Computed values

According to HSE06, In4GaP5 (Imm2) has a theoretical band gap of 1.6 eV. Measurements on Ga0.2In0.8P (alloy, F-43m) find a band gap of 1.54 eV (single crystal, 300 K, direct, absorption).
According to PBE+D3(BJ), ReTi2WS8 (P-6m2) ((0001) plane strained biaxially by -0.8%) has a volume of 17 Å³ per atom.